Simulation summary

r2SCAN meta-GGA run on amorphous InGaZnO4, O atom (bonded to 2 Ga and 1 Zn; 3.70 Å from the defect) at interstitial H (charge -1; as a hydroxyl; nearest metals Ga at 2.5 Å, Ga at 2.7 Å, In at 2.8 Å, Ga at 3.2 Å and Zn at 3.2 Å) (remark: not checked against measurements; a learned potential made the glass; it may ionize in a larger cell; metals trap two of the electrons, and in HSE06 such forms are almost never as stable as charge +1; includes a lasting rearrangement of the glass; without the cell's charged background, about 0.2 eV higher per unit of positive charge; with the core hole its sign may differ) finished: initial-state O 1s core-level binding energy shift relative to the O average in the defect-free film = -0.50 eV, O 1s binding energy shift in the initial-state approximation, relative to the same atom without the defect = 0.09 eV
r2SCAN meta-GGA run on amorphous In-Ga oxide (In:Ga = 1:1), interstitial H (charge +1) (remark: not checked against measurements; a learned potential made the glass; without the cell's charged background, about 0.2 eV higher per unit of positive charge; with the core hole its sign may differ; some sites include a lasting rearrangement of the glass) finished: initial-state O 1s ⟨EB(with defect) − EB(without defect)⟩ over the same non-OH O atoms within 4 Å of the defect (average of 16 sites) = 0.12 eV, lowest of 16 per-site averages of the initial-state O 1s XPS binding energy shift for non-hydroxyl oxygen within 4 Å of the defect, with respect to the same atoms in its absence = -0.04 eV, O 1s core-level shift ΔEB in the initial-state approximation, averaged over O within 4 Å of the defect excluding hydroxyl groups and referenced to those atoms without the defect (highest value among 16 sites) = 0.27 eV